{"compound": "Mg₄S₃Te", "space_group": "Amm2", "method": "SOGGA", "remark": "doubtful: the cell and its end members may not have kept one structure", "energy of mixing ΔE_mix (reference states: MgTe and MgS, both in space group P42/mnm) [meV atom⁻¹]": 32.26}